Computed values

LDA gives a mercury atom occupying a gold lattice site (HgAu) in AuCuO [Cmme] (substitution level 1/8) (remark: doubtful) a unit-cell edge length a of 5.657 Å, a lattice constant b of 7.335 Å and a relative change in volume per atom of 1.512 %. PBEsol gives KAlTe2 [I4/mcm] (under -2% of biaxial strain in the (001) plane) a unit-cell edge length a of 8.335 Å and a c-axis lattice parameter of 6.928 Å. r2SCAN predicts that N substituting for C (next to 2 Hf and 4 Ta) in HfTaC2 [P4/mmm] (25% N) has a unit-cell edge length a of 3.205 Å, a c-axis lattice parameter of 4.503 Å, an average of the 6 shortest interatomic distances from the doping site of 2.271 Å and a relative change in volume per atom of -1.281 %. rev-vdW-DF2 gives As substituting for S (next to 3 Ta) in WTaS4 [P-6m2] (1 in 16) a unit-cell edge length a of 3.238 Å, a c-axis lattice parameter of 12.41 Å, an average of the 3 shortest interatomic distances from the doping site of 2.646 Å and a relative change in volume per atom of 0.712 %. PBE gives a nickel atom occupying a cobalt lattice site (NiCo) (site 2 of 2) in TaWCo$_6$ [P$\bar{6}$m2] (x_Ni = 8.33%) a unit-cell edge length a of 5.132 Å, a c-axis lattice parameter of 4.133 Å, an average of the 12 shortest interatomic distances from the doping site of 2.554 Å and a relative change in volume per atom of 0.341 %. PBE gives rock-salt TiN [Fm-3m] a unit-cell edge length a of 4.247 Å, a crystal density of 5.367 g cm⁻³, a mean nearest-neighbour (NN) spacing of 2.123 Å and a minimum nearest-neighbour distance of 2.123 Å. Measurements on it find a = 4.25 Å (rock-salt, annealed at 1700 C) and a density of 5.43 g/cm³ (face-centred cubic). PBE gives O substituting for N (site 2 of 2) in β-Si3N4 [P63/m] (1 in 16) a unit-cell edge length a of 7.620 Å, a c-axis lattice parameter of 2.981 Å, an average of the 3 shortest interatomic distances from the doping site of 1.818 Å and a relative change in volume per atom of 0.810 %. r2SCAN predicts that a phosphorus atom occupying a carbon lattice site (PC) in ordered Hf$_{0.5}$Ti$_{0.5}$C [R$\bar{3}$m] (substitution level 1/14) has a unit-cell edge length a of 3.218 Å, a c-axis lattice parameter of 15.66 Å, an average of the 6 shortest interatomic distances from the doping site of 2.409 Å and a relative change in volume per atom of 3.257 %. PBEsol predicts that a (10$\bar{1}$0)-oriented slab of ScAgGe (around 8 Å in thickness, indices relative to the ordered structure's axes) has a unit-cell edge length a of 3.995 Å, a lattice constant b of 6.811 Å, a mean nearest-neighbour (NN) spacing of 2.658 Å and a thickness t measured between outermost atomic centres of 6.198 Å. LDA gives a platinum atom occupying a nickel lattice site ($\mathrm{Pt_{Ni}}$) in MoPt2-type VNi$_2$ (x_Pt = 10%) a unit-cell edge length a of 2.488 Å, a lattice constant b of 3.533 Å, a c-axis lattice parameter of 7.508 Å, an average of the 12 shortest interatomic distances from the doping site of 2.543 Å and a relative change in volume per atom of 3.355 %. PBE gives ordered Na$_{0.5}$Li$_{0.5}$TaO$_3$ [R3] a unit-cell edge length a of 5.398 Å and a c-axis lattice parameter of 13.89 Å. LDA gives a germanium atom occupying an antimony lattice site (GeSb) (next to 3 Al and 1 In) in ordered In$_{0.5}$Al$_{0.5}$P$_{0.5}$Sb$_{0.5}$ [Pm] (x_Ge = 12.5%) a unit-cell edge length a of 7.346 Å, a lattice constant b of 4.129 Å, a c-axis lattice parameter of 7.317 Å, an average of the 4 shortest interatomic distances from the doping site of 2.489 Å and a relative change in volume per atom of -1.584 %. PBE+D3(BJ) predicts that Bi substituting for Sn in BaSnF4 [P4/nmm] (1 in 4) has a unit-cell edge length a of 4.419 Å, a c-axis lattice parameter of 10.49 Å, an average of the 5 shortest interatomic distances from the doping site of 2.332 Å and a relative change in volume per atom of -2.550 %. r2SCAN+D3(BJ) predicts that an iodine atom occupying a selenium lattice site (ISe) (next to 3 Sn) in ZrSn$_3$Se$_8$ [P$\bar{3}$m1] (x_I = 4.17%) has a unit-cell edge length a of 7.680 Å, a c-axis lattice parameter of 6.352 Å, an average of the 3 shortest interatomic distances from the doping site of 3.050 Å and a relative change in volume per atom of 3.147 %. PBE+D3(BJ) gives MoVS2Se2 [P3m1] a unit-cell edge length a of 3.213 Å and a c-axis lattice parameter of 12.15 Å. PBE predicts that a vanadium atom occupying a tellurium lattice site in WTeO$_6$ [R$\bar{3}$] (1 in every 4, with +1% equibiaxial strain parallel to (0001) in the ordered crystal's frame) has a unit-cell edge length a of 5.223 Å, a c-axis lattice parameter of 13.25 Å, an average of the 6 shortest interatomic distances from the doping site of 1.898 Å and a relative change in volume per atom of 0.500 %. PBE gives Sb substituting for Si (next to 6 Fe and 2 Mn) in Mn3Fe3Si2 [R3m] (1 in 8) (remark: doubtful) a unit-cell edge length a of 3.997 Å, a c-axis lattice parameter of 19.64 Å, an average of the 8 shortest interatomic distances from the doping site of 2.538 Å and a relative change in volume per atom of 2.940 %. PBE gives Sn2GeSiO8 [Cmm2] a unit-cell edge length a of 6.486 Å, a lattice constant b of 6.502 Å and a c-axis lattice parameter of 6.067 Å. PBE predicts that a titanium atom occupying a bismuth lattice site (TiBi) in a sheet of BiSbS$_3$ (substitution level 1/4) has a unit-cell edge length a of 3.972 Å, a lattice constant b of 6.804 Å, a thickness t measured between outermost atomic centres of 6.508 Å, an average of the 6 shortest interatomic distances from the doping site of 2.543 Å and a ΔA$_{atom}$/A$_{atom}$ of -1.683 %. r2SCAN predicts that a germanium atom occupying an indium lattice site (GeIn) (site 2 of 2) in In$_3$Al$_2$GaAs$_3$Sb$_3$ [Cm] (x_Ge = 11.1%) has a unit-cell edge length a of 7.485 Å, a lattice constant b of 12.95 Å, a c-axis lattice parameter of 7.522 Å, an average of the 4 shortest interatomic distances from the doping site of 2.600 Å and a relative change in volume per atom of -0.579 %. LDA gives PdNiAl$_3$ [P3m1] a unit-cell edge length a of 4.067 Å, a c-axis lattice parameter of 5.001 Å, a crystal density of 5.703 g cm⁻³, a mean nearest-neighbour (NN) spacing of 2.455 Å and a minimum nearest-neighbour distance of 2.424 Å. PBE gives WHfO$_4$ [Pmn2$_1$] a unit-cell edge length a of 3.035 Å, a lattice constant b of 9.820 Å, a c-axis lattice parameter of 4.910 Å, a crystal density of 9.675 g cm⁻³, a mean nearest-neighbour (NN) spacing of 2.021 Å and a minimum nearest-neighbour distance of 1.961 Å. r2SCAN+D3(BJ) gives ordered In$_{0.5}$Ga$_{0.5}$S$_{0.5}$Se$_{0.5}$ [P$\bar{6}$m2] a unit-cell edge length a of 3.809 Å and a c-axis lattice parameter of 16.25 Å. r2SCAN predicts that ordered Mg$_{0.5}$Cd$_{0.5}$S [P3m1] has a unit-cell edge length a of 4.093 Å, a c-axis lattice parameter of 6.627 Å, a crystal density of 3.469 g cm⁻³, a mean nearest-neighbour (NN) spacing of 2.477 Å and a minimum nearest-neighbour distance of 2.454 Å. PBE gives Na$_4$ZrCO$_6$ [C2] a unit-cell edge length a of 11.14 Å, a lattice constant b of 6.020 Å, a c-axis lattice parameter of 6.304 Å, a crystal density of 2.734 g cm⁻³, a mean nearest-neighbour (NN) spacing of 1.832 Å and a β (conventional cell) of 123.2 °. PBE predicts that a selenium atom occupying a nitrogen lattice site (SeN) in Ga$_4$P$_3$N [P$\bar{4}$3m] (substitution level 1/4) has a unit-cell edge length a of 5.348 Å, an average of the 4 shortest interatomic distances from the doping site of 2.604 Å and a relative change in volume per atom of 4.676 %. PBE predicts that As substituting for Ge in GeSi7 [Amm2] (1 in 4) has a unit-cell edge length a of 3.894 Å, a lattice constant b of 7.780 Å, a c-axis lattice parameter of 10.99 Å, an average of the 4 shortest interatomic distances from the doping site of 2.447 Å and a relative change in volume per atom of -0.341 %. PBE gives ordered Zr$_{0.5}$Ti$_{0.5}$Si [Pmn2$_1$] a unit-cell edge length a of 3.727 Å, a lattice constant b of 6.772 Å, a c-axis lattice parameter of 5.183 Å, a crystal density of 4.957 g cm⁻³, a mean nearest-neighbour (NN) spacing of 2.545 Å and a minimum nearest-neighbour distance of 2.442 Å. PBEsol predicts that a germanium atom occupying a tin lattice site (GeSn) (next to 5 S and 1 Se) in a sheet of ordered SnS$_{1.5}$Se$_{0.5}$ (substitution level 1/12) has a unit-cell edge length a of 3.669 Å, a lattice constant b of 12.68 Å, a thickness t measured between outermost atomic centres of 3.293 Å, an average of the 6 shortest interatomic distances from the doping site of 2.467 Å and a ΔA$_{atom}$/A$_{atom}$ of -1.078 %. PBEsol gives a nitrogen atom occupying a carbon lattice site (NC) in ordered Si$_{1.5}$Ge$_{0.5}$C [I$\bar{4}$m2] (x_N = 10%) a unit-cell edge length a of 3.156 Å, a c-axis lattice parameter of 15.67 Å, an average of the 4 shortest interatomic distances from the doping site of 1.891 Å and a relative change in volume per atom of -1.527 %. PBE+D3(BJ) gives Pt3Se5S [R3] a unit-cell edge length a of 6.476 Å, a c-axis lattice parameter of 14.39 Å, a crystal density of 9.648 g cm⁻³, a mean nearest-neighbour (NN) spacing of 2.478 Å and a mean layer spacing of 4.797 Å. LDA predicts that a hafnium atom occupying a tantalum lattice site (HfTa) (site 2 of 2) in ordered Ta$_{0.8}$Nb$_{0.2}$C [R$\bar{3}$m] (x_Hf = 25%) has a unit-cell edge length a of 3.144 Å, a c-axis lattice parameter of 38.50 Å, an average of the 6 shortest interatomic distances from the doping site of 2.264 Å and a relative change in volume per atom of 2.047 %.